## Mn2Fe2Ni in Fmm2
PET-OMat-S (machine-learned potential) results
E_f: 0.04 eV per atom

## YInN2 in P4/mmm
PBEsol results
remark: without LO-TO splitting
highest phonon wavenumber at q = 0 (without LO–TO splitting): 463 cm^-1